Crystal, Case, Method, Remark, +1/0 trap level above the germanium valence band edge [eV], +1/-1 trap level above the germanium valence band edge [eV]
H interstitial near the HfO2–Ge(001) interface, "3.9 Å into Ge from interface 1, upper Ge(001)/HfO2 interface, 1 Ge bonds at q = +1, 1 Ge bonds at q = -1", HISS, one site in one model; one charge is only metastable; includes a wider rearrangement of the stack; not converged with the cell's size; its depth differs with its charge; the same calculation in HSE06 missed its lab check, 3.10, 1.89